DFT-r2SCAN run on PrV2O9I [Pbcm] finished: rms displacement of I along the a axis at 298 K = 0.075 Å, root mean square displacement (RMSD) of I along the crystallographic b axis at 298 K = 0.091 Å, root-mean-square displacement of iodine along the c axis at 298 K = 0.074 Å, rms displacement of O along the a axis at 298 K = 0.107 Å, root mean square displacement (RMSD) of O along the crystallographic b axis at 298 K = 0.120 Å, root-mean-square displacement of oxygen along the c axis at 298 K = 0.103 Å
r²SCAN+rVV10 run on ordered Ba3Sb0.5P1.5 [P2_1/m] finished: rms displacement of P along the a axis at 298 K = 0.137 Å, root mean square displacement (RMSD) of P along the crystallographic b axis at 298 K = 0.128 Å, root-mean-square displacement of phosphorus along the c axis at 298 K = 0.131 Å
DFT-r2SCAN run on Mn5Si3-type Zr5Si3 finished: root-mean-square displacement of zirconium along the c axis at 298 K = 0.067 Å, rms displacement of Zr perpendicular to c at 298 K = 0.062 Å, root-mean-square displacement of silicon along the c axis at 298 K = 0.083 Å, rms displacement of Si perpendicular to c at 298 K = 0.066 Å
DFT-r2SCAN run on In3Ir [Pnma] finished: rms displacement of Ir along the a axis at 298 K = 0.075 Å, root mean square displacement (RMSD) of Ir along the crystallographic b axis at 298 K = 0.068 Å, root-mean-square displacement of iridium along the c axis at 298 K = 0.082 Å, rms displacement of In along the a axis at 298 K = 0.094 Å, root mean square displacement (RMSD) of In along the crystallographic b axis at 298 K = 0.093 Å, root-mean-square displacement of indium along the c axis at 298 K = 0.097 Å
DFT-r2SCAN run on ScPtSi [Pnma] finished: rms displacement of Sc along the a axis at 298 K = 0.074 Å, root mean square displacement (RMSD) of Sc along the crystallographic b axis at 298 K = 0.078 Å, root-mean-square displacement of scandium along the c axis at 298 K = 0.073 Å, rms displacement of Pt along the a axis at 298 K = 0.077 Å, root mean square displacement (RMSD) of Pt along the crystallographic b axis at 298 K = 0.066 Å, root-mean-square displacement of platinum along the c axis at 298 K = 0.065 Å
DFT-r2SCAN run on Sr2FeCrAsO3 [P4/nmm] finished: root-mean-square displacement of arsenic along the c axis at 298 K = 0.084 Å, rms displacement of As perpendicular to c at 298 K = 0.076 Å, root-mean-square displacement of oxygen along the c axis at 298 K = 0.089 Å, rms displacement of O perpendicular to c at 298 K = 0.086 Å
r²SCAN+rVV10 run on BiGeTe3 [C2/m] finished: rms displacement of Te along the a axis at 298 K = 0.123 Å, root mean square displacement (RMSD) of Te along the crystallographic b axis at 298 K = 0.115 Å, root-mean-square displacement of tellurium along the c axis at 298 K = 0.124 Å
DFT-r2SCAN run on Ba4MgSi2N6 [Fddd] finished: rms displacement of Ba along the a axis at 298 K = 0.105 Å, root mean square displacement (RMSD) of Ba along the crystallographic b axis at 298 K = 0.097 Å, root-mean-square displacement of barium along the c axis at 298 K = 0.092 Å, rms displacement of Mg along the a axis at 298 K = 0.077 Å, root mean square displacement (RMSD) of Mg along the crystallographic b axis at 298 K = 0.098 Å, root-mean-square displacement of magnesium along the c axis at 298 K = 0.085 Å
DFT-r2SCAN run on MoCoB [Pnma] finished: rms displacement of B along the a axis at 298 K = 0.067 Å, root mean square displacement (RMSD) of B along the crystallographic b axis at 298 K = 0.061 Å, root-mean-square displacement of boron along the c axis at 298 K = 0.069 Å
DFT-r2SCAN run on PdSn4 [Ccce] finished: rms displacement of Pd along the a axis at 298 K = 0.094 Å, root mean square displacement (RMSD) of Pd along the crystallographic b axis at 298 K = 0.108 Å, root-mean-square displacement of palladium along the c axis at 298 K = 0.095 Å, rms displacement of Sn along the a axis at 298 K = 0.111 Å, root mean square displacement (RMSD) of Sn along the crystallographic b axis at 298 K = 0.113 Å, root-mean-square displacement of tin along the c axis at 298 K = 0.114 Å
DFT-r2SCAN run on VZn2N3 [Cmc2_1] finished: rms displacement of Zn along the a axis at 298 K = 0.079 Å, root mean square displacement (RMSD) of Zn along the crystallographic b axis at 298 K = 0.078 Å, root-mean-square displacement of zinc along the c axis at 298 K = 0.082 Å, rms displacement of V along the a axis at 298 K = 0.060 Å, root mean square displacement (RMSD) of V along the crystallographic b axis at 298 K = 0.058 Å, root-mean-square displacement of vanadium along the c axis at 298 K = 0.061 Å
DFT-r2SCAN run on ZnTa2O6 [P321] finished: root-mean-square displacement of zinc along the c axis at 298 K = 0.093 Å, rms displacement of Zn perpendicular to c at 298 K = 0.069 Å, root-mean-square displacement of tantalum along the c axis at 298 K = 0.054 Å, rms displacement of Ta perpendicular to c at 298 K = 0.056 Å, root-mean-square displacement of oxygen along the c axis at 298 K = 0.071 Å, rms displacement of O perpendicular to c at 298 K = 0.071 Å